Calculations on YAgBa$_4$O$_6$ (space group Cmcm, no. 63) (external pressure of 20 GPa) with DFT (PBEsol) yield an effective mass of electrons of 0.60 mₑ. With r2SCAN meta-GGA, we obtain for Sb$_2$SnTeSe$_4$ (space group P1, no. 1) (remark: doubtful) an effective mass of electrons of 0.87 mₑ. With r2SCAN-L, we obtain for BiYNa$_2$Te$_4$ (space group P2/m, no. 10) (remark: doubtful) an effective mass of electrons of 0.24 mₑ. Calculations on silica (space group P6$_3$22, no. 182) (-1.6% uniaxial strain parallel to [11$\bar{2}$0]) with DFT (PBEsol) yield an effective mass of electrons of 0.56 mₑ. As measured, SiO2 (amorphous) has an electron mass of 0.5 m_e (film, tunnelling effective mass, thermally grown thin oxide, Fowler-Nordheim tunnelling). With DFT-LDA, we obtain for carbon disulfide (space group Pbcn, no. 60) (external pressure of 6 GPa) an effective mass of electrons of 0.74 mₑ. Calculations on Kr (space group P63/mmc) (at 4 GPa) with HSEsol yield an effective mass of electrons of 0.37 mₑ. Experiment gives Kr (solid, Fm-3m) at ambient pressure an electron mass of 0.5 m_e (from Wannier series of methyl iodide impurity, impurity absorption spectra). Calculations on Sr$_4$Li$_4$As$_3$P (space group Pm, no. 6) with PBEsol+D3(BJ) yield an effective mass of electrons of 0.47 mₑ. Calculations on scandium(III) sulfide (space group Fddd, no. 70) (-0.8% uniaxial strain parallel to [001]) with r2SCAN meta-GGA (remark: doubtful) yield an effective mass of electrons of 0.48 mₑ. Calculations on Hg$_2$Pb$_2$SSe$_3$ (space group R3m, no. 160) with r2SCAN meta-GGA yield an effective mass of electrons of 0.12 mₑ. With mTASK, we obtain for CdPb$_3$SSe$_3$ (space group Imm2, no. 44) an effective mass of electrons of 0.35 mₑ. Calculations on an atomically thin sheet of ordered PbSe$_{0.5}$Te$_{0.5}$ with DFT-LDA yield an effective mass of electrons of 0.14 mₑ. Calculations on Ga$_3$N$_2$Sb (space group R32, no. 155) with HSE06 hybrid DFT yield an effective mass of electrons of 0.53 mₑ.